{"formula": "α-quartz SiO2", "case": "sulfur substitutional on oxygen complexed with a hydrogen interstitial defect, charge 0, spin 1/2, about C1 symmetry, nucleus: O with 2 Si at 1.60 to 1.61 Å, 2.4 Å from the atom with the most spin", "xc": "hybrid DFT (HSE06)", "remark": "this charge is never the stable one", "net p-electron spin within the atom's projector augmented-wave sphere [electrons]": 0.015}
{"formula": "reaction Ni(EtCp)2(g) + 2 SiH2Cl2(g) → NiSi2(s) + 2 cyclo[C(CHCH3)CHCHCHCH](g) + H2(g) + 4 HCl(g)", "xc": "ωB97M-V with measured sublimation enthalpies and rev-vdW-DF2's formation energy of the solid", "remark": "this method missed its lab check", "enthalpy of reaction at 298 K [eV]": 3.41}
{"formula": "hydrogenated amorphous carbon (a-C:H) with 36% H (modelled as C96H54)", "case": "reaction C-C + HBr → C-Br + H-C of one molecule with one C-C bond, at one 1.57 Å bond picked as typical, with the attacked C bonded to 1 H and 3 C, and the leaving C to 4 C at angles of 98°, 104° and 121° to the bond", "xc": "r2SCAN+rVV10", "remark": "this method missed its lab check on reaction energies; the glass is a bond-switching model; the product is barely a minimum", "change in Gibbs free energy on reaction at 1 bar per gaseous species and 25 °C [eV]": 4.76, "change in Gibbs free energy on reaction at 1 bar per gaseous species and 400 °C [eV]": 5.40, "change in Gibbs free energy on reaction at 1 bar per gaseous species and 900 °C [eV]": 6.23}
{"formula": "MoP", "sg": "P-6m2", "case": "vacancy-mediated migration of cadmium, on the Mo sublattice, in a pair with one Mo vacancy", "xc": "DFT (r2SCAN)", "remark": "a structure wasn't relaxed in its final electronic state", "Bader charge on Cd at the saddle point [e]": 0.67, "transition-state cadmium magnetic moment [Bohr magnetons]": 0, "V_rel (saddle point) [Å^3]": 13.6, "closest Cd-P contact in the saddle-point configuration [angstrom]": 2.56, "closest Cd-Mo contact in the saddle-point configuration [angstrom]": 3.14}